Simulation summary

tetragonal MnAuZn6 (P4/mmm), spins ferromagnetic; DFT-r2SCAN (remark: doubtful: it includes the strain energy of another functional's geometry); E_form: -0.1 eV per atom
La5ScAs6 (C2/m); PET-OMAD-S (machine-learned potential); E_form: -1.4 eV per atom